First-principles data

| Crystal | Space group | Case | Functional | Remark | Electron affinity χ [eV] |
|---|---|---|---|---|---|
| InAlN2 (indium aluminum nitride) | Pmc2_1 | (010) slab, slab thickness = 5.8 Å | PBE0@PBE | - | 3.53 |
| rutile GeO2 | P42/mnm | (101) surface, 9.7 Å film | TPSS | - | 5.56 |
| HgZnSeTe | P3m1 | (11-20) slab, slab thickness = 8.6 Å | PBE+D3 | - | 4.03 |
| W2CrMoO12 (tungsten chromium molybdenum oxide) | Cm | free-standing 2D crystal, layer count 2 | vdW-DF-C09 | doubtful | 6.65 |
| HfZrSe4 (hafnium zirconium selenide) | - | free-standing 2D crystal | GGA-PBEsol | - | 5.16 |
| Sr3Ca2O5 (strontium calcium oxide) | C2/m | (010) slab, slab thickness = 5.2 Å | GGA-PBE | - | 0.86 |
| SnSiO4 | Cmmm | (010) surface, 12.8 Å film | PW91 | - | 5.64 |
| Sc3Sb3Se2STe6 | - | sheet | HSE06 | doubtful | 3.23 |
| InAlPAs | R3m | (11-20) slab, slab thickness = 12.4 Å | GGA-PBEsol | - | 4.11 |
| Al2SeS | R3m | free-standing 2D crystal, layer count 2 | PBEsol+D3 | doubtful | 4.25 |
| Y2ScInN4 (yttrium scandium indium nitride) | R3m | (11-20) slab, slab thickness = 6.7 Å | LDA | - | 2.49 |
| CdHgSTe | P3m1 | (11-20) slab, slab thickness = 8.7 Å | GGA-PBEsol | - | 4.44 |